Computed values

* LiY intermetallic (#65): DFT (PBEsol) V/N 25.0 Å³ per atom